First-principles data

The reaction Zn(C2H5)2(g) → ZnC2H5* + C2H5* (dissociative adsorption; ZnC2H5 goes to the N atom and C2H5 to the Ga atom) at two top atoms that surface each other across a trough (bare Ga and bare N) on bare GaN(10-10) (1.32 nm² slab cell) was studied in HSE06-D3(BJ)//r2SCAN+rVV10 (remark: not checked against measurements), where its reaction energy relative to the separated reactants equals -2.36 eV.

An added O atom (bonded to 1 O at 1.42 Å and 1 Si at 1.68 Å with an angle of 105°; 1.3 Å into the amorphous SiO2 from the interface) at interstitial O (charge 0; 1.3 Å into the amorphous SiO2 from the interface) in a stack of orthorhombic HfO2(100) on amorphous SiO2 was studied in HSE06 (remark: one small model of the interface), where its IAO partial charge on O in the ground state equals -0.45 e.

the reaction acac* → CH3C(O)CHC(CH2)O* + H* on Co/Si-terminated CoSi(100) (acac: acetylacetonate) was studied in r2SCAN+rVV10//rev-vdW-DF2 (remark: the same calculation in rev-vdW-DF2 missed its lab check; the slab's lower magnetic state isn't used), where its activation barrier relative to the adsorbed reactant equals 0.69 eV.

charge-compensated Gd-doped tetragonal Hf0.5Zr0.5O2 (P42/nmc) with Gd on 6.25% of cation sites and vacancies on 1.56% of O sites (lattice-matched to the polar phase's (001) plane under +1% biaxial strain, own minimum-energy orientation, cation disorder from a single Hf15Zr15Gd2O63 SQS) was studied in PBEsol (remark: not checked against measurements; the tetragonal cell is distorted, and is tetragonal only on average), where its average high-frequency dielectric constant ε∞ equals 5.20.

Within ωB97M-V//ωB97X-D3(BJ), gaseous WMe5⁻ (triplet, anion of: pentamethyltungsten) (remark: the singlet is spin-contaminated, so the true gap is probably about twice this) is found to have an electronic energy of the singlet state with respect to the triplet state of 0.37 eV.

Within transition-state theory with Eckart tunneling on PBE0-D3(BJ)//ωB97X-D3(BJ), the gas-phase reaction Hf(CH3O)3Cp + SiH(OSiH3)3 → Hf(Si(OSiH3)3)(CH3O)2Cp + CH3OH (second reactant: a molecular model of a hydride; surface modeled: silica) (remark: not checked against measurements) is found to have a log₁₀[k∞(100 °C)/(cm³ molec⁻¹ s⁻¹)] of -36.5, a log₁₀[k∞(200 °C)/(cm³ molec⁻¹ s⁻¹)] of -32.4, a log₁₀[k∞(300 °C)/(cm³ molec⁻¹ s⁻¹)] of -29.6 and a log₁₀[k∞(400 °C)/(cm³ molec⁻¹ s⁻¹)] of -27.7.

Within rev-vdW-DF2, BOC(CF3)(CHC(CF3)(O)) adsorbed on Rh(211) is found to have a Bader net charge Q_ads of -0.65 e, a ΔΦ_ads at an area of 1.78 nm² per adsorbate of 0.36 eV and a highest harmonic wavenumber of the adsorbate of 3025 1/cm.

the gas-phase dissociative ionization e⁻ + Ta(SiMe3)F4 → TaF4 + SiMe3⁺ + 2 e⁻ was studied in B2GP-PLYP-D3(BJ)//ωB97X-D3(BJ) (remark: not checked against measurements), where its thermodynamic threshold (T = 0 K) equals 8.80 eV.

Within optB88-vdW//rev-vdW-DF2, the reaction Ta((CH3)3CN)(N(CH3)2)3(g) + 6 Al(CH3CH(CH2)CH3)3(g) → Al3Ta(s) + 3 Al(CH3CH(CH2)CH3)2(N(CH3)2)(g) + (CH3)3CNH2(g) + 5 CH3CH(CH3)CH3(g) + 7 CH3C(CH2)CH3(g) (remark: this method missed its lab check, putting depositions too far uphill) is found to have an electronic reaction energy ΔEr of 0.24 eV, a Gibbs free energy change at 200 °C for gaseous reactants and products each at 1 bar of -6.49 eV, a Gibbs free energy change at 300 °C for gaseous reactants and products each at 1 bar of -7.83 eV and a Gibbs free energy change at 400 °C for gaseous reactants and products each at 1 bar of -9.14 eV.

Within LAK, interstitial H in a stack of monoclinic HfO2(010) between Pt(111) electrodes (3.8 Å inside the electrode from interface 1, 9.4×10¹³ per cm²) (remark: one site in one model; only metastable here; run without spin; only its sign was checked against measurements) is found to have a Δφbn (positive if EWF rises) of 0.02 eV.

tetragonal BaPd2Sb2 [I4/mmm, No. 139] was studied in r²SCAN (remark: without dispersion, so weakly bound layers or chains may lie too far apart), where its lattice parameter a equals 4.743 Å and its c lattice constant equals 11.119 Å. In the lab, it shows a = 4.725, c = 10.772 Å (ThCr2Si2 type).

the gas-phase dissociation WF5(SMe)⁻ → WF5⁻ + SMe was studied in ωB97M-V//ωB97X-D3(BJ) (remark: not checked against measurements; far from the other functionals), where its 0 K dissociation energy equals 3.06 eV.

The reaction [Cl]* + Ru(EtCp)2 → EtCp* + [Cl]Ru(EtCp) (Ru(EtCp)2 = bis(ethylcyclopentadienyl)ruthenium) at a full inhibitor layer of dichlorodimethylsilane (bound by SiMe2Cl2 → SiC2H6Cl* + Cl*; 1.7 per nm²), less one molecule per cell, on pristine (100) surface of TiN (lateral cell area: 1.78 nm²) was studied in optB88-vdW//r2SCAN+rVV10 (remark: not checked against measurements), where its ETS − E(separated reactants) equals 0.71 eV, its Ea from the adsorbed state equals 2.21 eV and its ΔE, separated reactants → separated products equals 2.43 eV.

Ca-doped polar orthorhombic HfO2 (Pca2₁) with Ca on 3.12% of cation sites and charge-compensating vacancies on 1.56% of O sites (Hf31CaO63 SQS (one configuration), (001) film strained biaxially by 0%, collective polarization reversal, anions crossing the cation planes, Pbcm-mediated) was studied in r2SCAN+rVV10 (remark: not checked against measurements), where its transition-state energy for polarization switching, relative to the initial polar state equals 167.9 meV per formula unit, its energy difference between the reversed and initial states at fixed dopant positions equals -0.1 meV per formula unit and its ½ΔP on switching, c-axis component equals 66.5 μC/cm2.

B on Si's site next to Ti on Si's site in β-Si3N4 [P63/m] (charge -1, Cs symmetry) was studied in PBEsol at r2SCAN's lattice, where its mean B–N distance (defect B to 3 N neighbours) equals 1.583 Å.

charge-compensated La-doped tetragonal ZrO2 (P42/nmc) with La on 6.25% of cation sites and vacancies on 1.56% of O sites (lattice-matched to the polar phase's (001) plane under 0% biaxial strain, own minimum-energy orientation, cation disorder from a single Zr30La2O63 SQS) was studied in r2SCAN+rVV10 (remark: this method missed its lab check; functionals disagree widely), where its εr^S (static, mean) equals 58.2, its static εzz at fixed strain, z along the film normal and the fourfold axis normal to z equals 77.6, its lowest principal static κ at fixed strain equals 20.3, its median principal value of the static relative permittivity tensor, constant strain equals 62.9 and its largest principal static εr at constant strain equals 91.4.

Within rev-vdW-DF2 on r2SCAN+rVV10 geometries, one HCl molecule in organosilicate glass (SiCOH) with CH3/Si = 1/3 (Si30C10O55H30 model) (lowest-energy site in one cell, centered 2.72 Å from the nearest atom of the pristine glass, shortest contact H–O 1.79 Å) (remark: not checked against measurements; the glass is a bond-switching model) is found to have an insertion energy (from the gas phase, negative when bound) of -0.42 eV.

Within r2SCAN+rVV10, In-La co-doped wurtzite AlN with 4.17% In and 4.17% La on the cation sites (cell and ions relaxed to zero stress, single Al44In2La2N48 SQS cell) is found to have a static relative permittivity εr normal to c at constant strain of 8.74 and a static dielectric tensor component ε33 at fixed strain of 10.27.

Within r2SCAN+rVV10, the (101) surface of α-cristobalite SiO2 with 4.9 single silanols per nm², after replacing 4.9 OH per nm² with Cl (lateral cell area of 1.63 nm²) is found to have a broken back-bond count per simulation cell of 0.0.

Within PBEsol on r2SCAN geometries, substitutional copper on the tantalum site (Cu_{Ta}) in cubic TaC [Fm-3m, No. 225] (remark: not checked against measurements) is found to have a solution energy of Cu relative to bulk Cu and bulk Ta of 4.30 eV.

Gd-doped polar orthorhombic ZrO2 (Pca2₁) with Gd on 6.25% of cation sites and charge-compensating vacancies on 1.56% of O sites ((001) film, -3% biaxial strain, one Zr30Gd2O63 SQS) was studied in r2SCAN+rVV10 (remark: not checked against measurements), where its εr^S (static, mean) equals 26.8, its out-of-plane static relative permittivity of the film, strain-clamped equals 35.3, its average high-frequency dielectric constant ε∞ equals 5.00, its static dielectric tensor component ε11 at fixed strain, with 1 along the long axis a equals 19.8, its static dielectric constant along b at fixed strain equals 25.4 and its clamped static relative permittivity along the polar axis c equals 35.3.

a-In-Ga-Zn-O (In:Ga:Zn = 2:1:3) containing an H_i defect (structure 1, 162 atoms per cell) was studied in DD-PBE0 + transition-state theory with r2SCAN prefactors (remark: a learned potential made the glass; the activation energy is too high, to judge by measurements), where its common logarithm of the defect's diffusion coefficient in cm² s⁻¹, charge state +1, 100 °C equals -20.2, its common logarithm of the defect's diffusion coefficient in cm² s⁻¹, charge state +1, 200 °C equals -16.2, its common logarithm of the defect's diffusion coefficient in cm² s⁻¹, charge state +1, 300 °C equals -13.7 and its common logarithm of the defect's diffusion coefficient in cm² s⁻¹, charge state +1, 400 °C equals -11.8.

wurtzite AlN with Sc on 27.1% of the cation sites ((0001) film at 0% biaxial strain, one quasi-random Al35Sc13N48 cell, single domain) was studied in LDA (remark: not checked against measurements), where its piezoelectric stress constant e33 equals 2.50 C m⁻², its piezoelectric stress constant e31 equals -0.79 C m⁻², its piezoelectric stress constant e15 equals -0.29 C m⁻² and its e31,f equals -2.34 C m⁻².

Within r²SCAN, the Σ25 (534)/[11-2] symmetric tilt boundary in a bcc Fe bicrystal (remark: not checked against measurements; r2SCAN probably overstates its magnetism) is found to have a work of separation per unit area of 4.12 J/m².